Calculated properties

r2SCAN ΔSCF on r2SCAN+rVV10 geometries run on amorphous SiO2 with 4.1 OH per nm², Ti atom (bonded to 4 I, and to 2 O of the surface) of intact adsorbed TiI4, coverage 0.69 per nm² (remark: its lab check passed, but had no case like this; one small patch, and a learned potential made the glass; the surface is metastable, as it has a lower form; its calibration, in a metal, may not carry over; less sure for a transition metal in a compound) finished: core-level Ti 2p3/2 binding energy (from the vacuum level of the adsorbate-free surface, calibrated to one measured line) = 462.46 eV
PBEsol ΔSCF on r2SCAN+rVV10 geometries run on clean TiN(100) slab, surface Ti atom (bonded to 5 N, and to Cl of the adsorbate; 0.1 Å above the adsorbate-free surface's top heavy atom; one of 2 alike) beside reacted Cl2 (split into 2 × Cl (on Ti)), areal coverage of 0.86 per square nanometer (remark: its lab check passed, but had no case like this; its calibration, in a metal, may not carry over; other products may be lower) finished: core-level Ti 2p3/2 binding energy (from the Fermi level, calibrated to one measured line) = 455.27 eV
r2SCAN ΔSCF run on amorphous ZrO2 layer between (001)-oriented TiN electrodes, Ti atom (bonded to 6 N at 2.09 to 2.13 Å; 4.2 Å into the electrode from the electrode's outer plane) in a stack (remark: atoms' shifts narrowly missed their lab check; one small model of the interface; the stack has a lower, rebuilt form) finished: core-level Ti 2p3/2 binding energy (from the Fermi level, calibrated to one measured line) = 455.14 eV, core-level Ti 2p binding-energy shift (relative to the mean line inside the electrode) = 0.00 eV
RPBE ΔSCF on r2SCAN+rVV10 geometries run on clean (001)-oriented C54 TiSi2 surface, surface Ti atom (bonded to 8 Si, and to Cl and Si of the adsorbate; 0.1 Å above the adsorbate-free surface's top heavy atom; one of 2 alike) beside reacted Si2Cl6 (split into Cl2Si2 (on Si and Ti), 3 × Cl (on Ti) and Cl (on Si and Ti)), areal coverage of 0.64 per square nanometer (remark: its lab check passed, but had no case like this; the thin slab distorts; the surface is metastable, as it has a lower form; its calibration, in a metal, may not carry over; other products may be lower) finished: core-level Ti 2p3/2 binding energy (from the Fermi level, calibrated to one measured line) = 454.14 eV
PBEsol ΔSCF on r2SCAN+rVV10 geometries run on OH-terminated anatase TiO2(001) (4.7 terminal OH nm⁻²), surface Ti atom (bonded to 4 O, and to N of the adsorbate; 1.5 Å below the adsorbate-free surface's top heavy atom) beside the adsorbed product of the step OH* + aniline → NHPh* + H2O, areal coverage of 0.78 per square nanometer (remark: the real surface's full reconstruction is left out; its calibration, in a metal, may not carry over; the product may have lower forms; less sure for a transition metal in a compound) finished: core-level Ti 2p3/2 binding energy (from the vacuum level of the adsorbate-free surface, calibrated to one measured line) = 462.06 eV
r2SCAN ΔSCF run on TiN(001)/a-HfO2/TiN(001) MIM structure with 5.2 added oxygen atoms per nm², Ti atom (bonded to 5 N at 1.93 to 2.12 Å; 2.4 Å from the defect's centre; 0.3 Å into the electrode from the electrode's outer plane) at an O vacancy (2.1 Å into the amorphous HfO2 from the electrode's outer plane) in a stack (remark: atoms' shifts narrowly missed their lab check; one small model of the interface; the stack has a lower, rebuilt form) finished: core-level Ti 2p3/2 binding energy (from the Fermi level, calibrated to one measured line) = 455.36 eV, core-level Ti 2p binding-energy shift (relative to the mean line inside the electrode without the defect) = 0.30 eV
PBEsol ΔSCF on r2SCAN+rVV10 geometries run on hydroxyl-covered (0001) face of alpha-Al2O3 bearing 15.3 bridged OH groups per square nanometre, Ti atom (bonded to 4 Br, and to 3 O of the surface) of intact adsorbed TiBr4, areal coverage of 0.73 per square nanometer (remark: its lab check passed, but had no case like this; its calibration, in a metal, may not carry over; less sure, as electrons probably drifted into a level that the hole pulls down; less sure for a transition metal in a compound) finished: core-level Ti 2p3/2 binding energy (from the vacuum level of the adsorbate-free surface, calibrated to one measured line) = 461.45 eV
HSE06 ΔSCF run on a-HfO2 on a-SiO2, added Ti atom (bonded to 6 O at 2.14 to 2.67 Å and 1 Si at 2.61 Å; at the interface) at Ti on Hf's site (charge -4; spin moment 2 μB; at the interface) in a stack (remark: atoms' shifts narrowly missed their lab check; one small model of the interface; the mean of any spin-split line; includes a wider rearrangement of the stack; atoms move off their sites) finished: core-level Ti 2p3/2 binding energy (from the valence band maximum of amorphous HfO2, calibrated to one measured line) = 450.17 eV